Simulation summary

hexagonal La2O3 in P-3m1, Ti on La's site, in its lowest form at each charge / r2SCAN meta-GGA (remark: one charge would lose its carrier to a band; not checked against measurements) / charge-state transition level (2+/+) referenced to the VBM -0.07 eV / pressure coefficient of ε(+2/+1) − E_V -13 meV/GPa / pressure dependence of the (+2/+1) level depth below E_C, d(E_C − E_T)/dP 15 meV/GPa
a Ga dangling bond (backed by three N) with Si in place of the Ga near the interface of Si3N4 on the polar faces of GaN, 0.6 Å into the GaN from interface 1, the Ga face, (0001), of GaN against Si3N4 / TASK (remark: one site in one model; shallow levels aren't counted; the defect moves or rebonds away from this site; a nearby site is lower; its depth differs with its charge) / q(E_F = E_VBM), GaN 2 e / favored charge state under n-type-limit conditions, E_F = E_C of GaN 0.00 e
aqueous cleavage of the Si-O bond of Si(OH)3-OCH3 (a cluster model of deposited SiO2) by HF2⁻, 3 extra explicit H2O, [etchant] = 1 M, associative pathway / LC-ωPBE-D3(BJ)/SMD//B3LYP-D4 (remark: this method missed its lab check) / Gibbs free energy barrier at 25 °C (largest rise from the reactants or any preceding minimum) 57.8 kJ/mol / log10 of the per-bond transition state theory rate in s⁻¹ at 25 °C in 1 M etchant 2.7
amorphous MoO3 with 4.1 OH per nm² (a model of molybdenum's native oxide), reaction O-H* + MoCl5 → O-MoCl4* + HCl at a full inhibitor layer of 3-hexyne (bound by hexyne + H* → C6H11*; 2.7 per nm²), 1.46 nm² cell, gas at 10 Pa / transition-state theory on r2SCAN+rVV10 (remark: not checked against measurements; a higher saddle may lie on the way; from a constrained structure, not a true saddle; one patch of a glass that a learned potential made; the products lie above the transition state; the separated products may be too high; with estimated vibrations) / base-10 logarithm of the per-site net rate in s⁻¹ at 250 °C, assuming no competing reactions -0.3 / base-10 logarithm of the per-site net rate in s⁻¹ at 400 °C, assuming no competing reactions -0.3 / base-10 logarithm of the per-site net rate in s⁻¹ at 550 °C, assuming no competing reactions -0.3
lithium- and indium-codoped wurtzite ZnO, with 25% and 25% of cation sites occupied, respectively, 0 GPa, Zn24Li12In12O48 quasirandom supercell, single configuration / r2SCAN meta-GGA (remark: not checked against measurements) / unit-cell edge length a 3.324 Å / lattice constant c 5.115 Å
bare Co(0001) slab, reacted MoF6 (split into F5Mo (on Co) and F (on Co)), θ = 1.19 nm⁻² / r2SCAN on r2SCAN+rVV10 geometries (remark: other products may be lower) / work function with the adsorbate present 5.79 eV
α-quartz silicon dioxide, phosphorus substituting for silicon neighboring an oxygen-site vacancy, charge 0, spin 1/2, about C1 symmetry, nucleus: O with 1 P at 1.60 Å and 1 Si at 1.63 Å, 3.43 Å from the atom with the most spin / HSE06 hybrid DFT / ¹⁷O A_iso 3.62 MHz / axial component of the ¹⁷O hyperfine tensor, (A∥ − A_iso)/2 -3.55 MHz / ¹⁷O C_Q -7.62 MHz / quadrupolar asymmetry parameter η_Q 0.15 / spin density integrated over the atom's Voronoi cell 0.022 electrons / p contribution to the site's PAW-sphere spin magnetisation 0.009 electrons
non-crystalline Si3N4 with 4.3 surface NH2 and 4.3 surface NH per square nanometer, reaction N-H* + Ru(EtCp)(NC4H4) → N-Ru(EtCp)* + pyrrole (Ru(EtCp)(NC4H4) = (ethylcyclopentadienyl)(pyrrolyl)ruthenium), supercell area 1.16 nm², p_gas = 10 Pa / transition-state theory on HSE06-D3(BJ)//r2SCAN+rVV10 (remark: r2SCAN+rVV10 missed its lab check on sticking probabilities; its edge-sharing tetrahedra may be unusually reactive; one patch of a glass that a learned potential made; the slab has a lower form) / base-10 logarithm of the per-site net rate in s⁻¹ at 150 °C, assuming no competing reactions -13.0 / base-10 logarithm of the per-site net rate in s⁻¹ at 250 °C, assuming no competing reactions -9.8 / base-10 logarithm of the per-site net rate in s⁻¹ at 350 °C, assuming no competing reactions -7.7 / base-10 logarithm of the per-site net rate in s⁻¹ at 450 °C, assuming no competing reactions -6.1
CH3C(CH2)CH2 adsorbed on Mo(111) / optB88-vdW//rev-vdW-DF2 (remark: the same calculation in rev-vdW-DF2 missed its lab check) / formation energy ΔE_f with respect to gaseous CH4 and H2 2.09 eV
otherwise H-saturated Si(110) surface, band of the Ge-H stretch of GeH3 bonded to Ge (one mode per cell) at the reacting site before the step GeH3* → GeH* + H2(g) (at two bonded surface atoms (Ge-GeH3 and Ge-H)), cell area 1.3 nm² / DFT (PBEsol) (remark: not checked against measurements; rough, from few k-points) / I_IR per cell (in-plane, x + y) 260 km/mol
gaseous GaMe2(hfac), name: (hexafluoroacetylacetonato)dimethylgallium / binary-encounter-Bethe (BEB) theory on Hartree-Fock orbitals with an ωB97M-V threshold (remark: not checked against measurements) / total ionisation cross section σ_ion for 10 eV electrons 0.0452 Å² / total ionisation cross section σ_ion for 12 eV electrons 0.360 Å² / total ionisation cross section σ_ion for 15 eV electrons 1.25 Å² / total ionisation cross section σ_ion for 20 eV electrons 4.32 Å² / total ionisation cross section σ_ion for 30 eV electrons 11.2 Å² / total ionisation cross section σ_ion for 50 eV electrons 18.8 Å²
aniline adsorbed on hydroxylated bixbyite Y2O3(111), with 3.1 bridging OH per nm², undissociated, 0.52 molecules/nm² / r2SCAN+rVV10 (remark: a bond of the surface opens) / Bader charge on the adsorbate (net, positive for electron loss) -0.03 e / VL shift upon adsorption 0.00 eV
bare Ru(0001) slab, Si atom (bonded to N and 3 C) of intact adsorbed trimethyl(pyrrolidino)silane, θ = 0.99 nm⁻² / r2SCAN ΔSCF on r2SCAN+rVV10 geometries (remark: not checked against measurements; the hole is probably overscreened in this small cell) / core-level Si 2p3/2 binding-energy shift (relative to Si bonded to N and 3 C in gaseous SiMe3(NC4H8), after adding the adsorbate-free surface's work function) 0.46 eV / final-state (screening) part of the Si 2p3/2 shift (relative to Si bonded to N and 3 C in gaseous SiMe3(NC4H8), after adding the adsorbate-free surface's work function) -1.81 eV
amorphous InGaZnO_x (In/Ga/Zn molar ratio 4/2/3), O atom (neighbours Ga at 1.84 Å (which has 4 O), Ga at 1.86 Å (4 O), Ga at 1.94 Å (5 O)), quenched sample no. 4, free of defects, convolved with a 1 eV broadening function, energies calibrated on the observed peak of ZnO / r2SCAN with a full core hole (remark: such values missed their lab check; a learned potential made the glass) / onset energy of the oxygen K-edge NEXAFS spectrum at the 0.25 Mb level 532.85 eV / E_centroid (O K-edge XAS, 528–548 eV) 538.95 eV / energy of the 1st of 2 peaks in the oxygen K-edge X-ray absorption spectrum 535.8 eV / absorption peak position E_peak at the O K edge (peak 2 of 2) 540.4 eV
an isolated pair of neutral Li and Y atoms, lowest electronic state found, spin-unrestricted / scalar-relativistic r2SCAN / ⟨S²⟩ at 0.1 Å 6.00 / ⟨S²⟩ at 0.125 Å 6.00 / ⟨S²⟩ at 0.15 Å 6.00 / ⟨S²⟩ at 0.2 Å 6.00 / ⟨S²⟩ at 0.25 Å 6.01 / ⟨S²⟩ at 0.3 Å 6.01
decomposition of adsorbed CH3C(CH)NCHCHNC(CH)CH3 to adsorbed CH3C(CH)NCHCHN and adsorbed CH3CCH on Al/Ni-terminated NiAl(110) / rev-vdW-DF2 (remark: not checked against measurements) / energy change of the surface reaction, each species adsorbed on its own -0.29 eV
dangling bond on an N atom bonded to two Si atoms close to the interface of nitrided SiO2 with Si(001), 1.9 Å into the amorphous SiO2 from interface 2, total charge -1, reaction: N-H → bare N + H in a nearby bond / r2SCAN meta-GGA (remark: one path at one site in one model; the products have a lower arrangement; only H's modes are counted; not checked against measurements) / ZPE correction to the forward barrier (H) -0.176 eV / zero-point correction to the forward migration or reaction barrier for ²H -0.125 eV / ZPE(transition state) − ZPE(final state) for hydrogen -0.040 eV / zero-point contribution to the barrier of the back reaction with deuterium -0.028 eV / zero-point energy correction to the reaction energy, with hydrogen -0.136 eV / ZPE correction to the reaction energy (D) -0.096 eV
rutile modification of TiO2, biaxially strained (001) film, ε = +1%, space group I212121 / DD-PBE0 on r2SCAN+rVV10 geometries (remark: not checked against measurements; its symmetry isn't settled) / calculated band-gap energy 3.06 eV
the reaction CH3N* → CH2N* + H* on Si-terminated HfSi(210) (axes b < c < a) / rev-vdW-DF2 (remark: this method missed its lab check) / activation barrier relative to the adsorbed reactant 0.92 eV
interstitial H in a non-crystalline In-Ga-Zn mixed oxide (In:Ga:Zn = 1:4:1 by moles of metal), charge state q = -1, hydroxyl with r(O–Ga) = 1.90, 2.00 Å and r(H···O) = 2.15 Å to the next O / r2SCAN meta-GGA (remark: a learned potential made the glass; this method's wavenumbers just missed their lab check) / O-H stretching mode frequency (harmonic) 3741 cm⁻¹ / r(O–H) 0.963 Å / q_Bader(H) 0.58 e
Hf0.5Zr0.5O2:Zn (3.12 cat%) in the monoclinic P21/c phase with compensating V_O on 1.56% of sites, film constrained in plane to the (001) net of the polar phase, biaxially strained by 0%, own lowest-energy orientation, alloy modeled by one Zr16Hf15ZnO63 SQS / r2SCAN meta-GGA (remark: not checked against measurements) / average low-frequency dielectric constant at constant strain 18.8 / static permittivity normal to the film at fixed strain, with its long axis along the film's normal and its twofold axis in the film's plane 16.0 / direction-averaged optical permittivity 4.69 / ε_min^S (static, smallest principal value) 15.7 / intermediate principal clamped static permittivity ε^S 20.3 / largest principal static dielectric constant at fixed strain 20.5
orthorhombic molybdenum mononitride in Pnma, vacancy-mediated migration of nickel, substituting for Mo, with an Mo vacancy partner, cell setting b < c < a, rich conditions bounded by the elemental phases or by spontaneous vacancy formation, other compounds neglected / r2SCAN meta-GGA (remark: this method missed its lab check; the perfect host can distort, which makes this less sure; diffusion in real samples may be far faster) / diffusion activation energy at the equilibrium vacancy concentration under Mo-rich conditions 3.16 eV / diffusion activation energy at the equilibrium vacancy concentration under N-rich conditions 2.13 eV
perovskite-type SrTiO3 in which barium replaces 1 of the strontium atoms in 4 formula units, (111) film at +2% biaxial strain, space group Pm, pseudocubic axes a ≤ b ≤ c / DFT-LDA (remark: the same calculation in r2SCAN+rVV10 missed its lab check; for one orientation of the dopants; the cell is polar, so this may be a frozen ferroelectric's response; its symmetry isn't settled; r2SCAN+rVV10 missed a lab check of how strain shifts anatase's soft mode; omits the quantum motion that keeps real SrTiO3 non-polar) / polar soft-mode frequency ω_SM along a 118 cm⁻¹ / frequency of the b-polarised soft phonon 80 cm⁻¹ / soft phonon frequency for polarization along c 80 cm⁻¹ / soft-mode share of the a-axis lattice permittivity 0.15 / proportion of the ionic dielectric response along b arising from the soft phonon 0.46 / soft-mode dielectric strength normalised to the sum over all polar phonons (E ∥ c) 0.46
calcium- and titanium-codoped wurtzite AlN, with 16.7% and 16.7% of cation sites occupied, respectively, zero stress, one Al32Ca8Ti8N48 SQS supercell, best unconstrained minimum-energy path found for switching 48 f.u. / DFT (PBEsol) (remark: not checked against measurements) / activation barrier for ferroelectric switching 56.1 meV per formula unit
the transition state of the gas-phase protolysis WOF4 + CH3OH → WO(CH3O)F3 + HF, singlet path / ωB97X-D3(BJ) / magnitude of ν_imag 705 cm⁻¹ / Hirshfeld group charge Q of the atoms originating from the first reactant -0.15 e
gaseous MoBr4⁺, cation of: molybdenum tetrabromide / ωB97M-V//ωB97X-D3(BJ) / ground-state multiplicity 2
phenol adsorbed on hydroxylated monoclinic ZrO2(-111), with 4.5 bridging OH per nm², undissociated, 0.75 molecules/nm² / r2SCAN+rVV10 (remark: not checked against measurements; at best metastable, as a reacted form is lower in r2SCAN+rVV10; a bond of the surface opens) / ΔE_ads (negative means binding) -1.58 eV
F_Se in free-standing monolayer 1T-PtSe2 / r2SCAN+rVV10 / favored charge state with the Fermi energy at the gap centre 0.00 e
the gas-phase ion-pair formation e⁻ + ZrCl2Br → ZrCl2⁺ + Br⁻ + e⁻ / r2SCAN-D4//ωB97X-D3(BJ) (remark: not checked against measurements) / thermodynamic threshold (T = 0 K) 8.52 eV
the gas-phase dissociation AlMe2(SMe) → AlMe2 + SMe / CCSD(T)//ωB97X-D3(BJ) (remark: not checked against measurements) / D_0 3.98 eV
model of the native oxide film on cobalt, wurtzite CoO(0001) with bridging OH at a surface density of 5.7 nm⁻², reaction O-H* + HfCl4 → O-HfCl3* + HCl, supercell area 1.40 nm², p_gas = 10 Pa / transition-state theory on HSE06-D3(BJ)//r2SCAN+rVV10 (remark: r2SCAN+rVV10 missed its lab check on sticking probabilities; includes a rearrangement of the surface; other bonds change too; the products lie above the transition state; the saddle covers only an earlier part of the step; the saddle covers only part of the step; with estimated vibrations) / base-10 logarithm of the per-site net rate in s⁻¹ at 150 °C, assuming no competing reactions 0.8 / base-10 logarithm of the per-site net rate in s⁻¹ at 250 °C, assuming no competing reactions 3.3 / base-10 logarithm of the per-site net rate in s⁻¹ at 350 °C, assuming no competing reactions 4.0 / base-10 logarithm of the per-site net rate in s⁻¹ at 450 °C, assuming no competing reactions 4.0
monoclinic IGZO in P2/m, silicon substituting for gallium neighboring a native oxygen interstitial, Ga and Zn ordered in rows, charge 0, spin 1/2, about C1 symmetry, nucleus: In with 6 O at 2.14 to 2.26 Å, 3.59 Å from the atom with the most spin / r2SCAN on HSE06 geometries (remark: this charge is never the stable one) / spin density integrated over the atom's Voronoi cell 0.000 electrons